First-principles data

PET-MAD, by classical dynamics gives rubidium hexafluorozirconate (Rb$_{2}$ZrF$_{6}$) [Cmcm] (element: F, temperature: 800, vacancies: 0) (remark: an upper limit, from simulated cells that differ widely) a log10 of F's ionic conductivity (or its upper limit) at 800 K in the perfect crystal, in dynamics under a universal potential of -0.92 S/cm.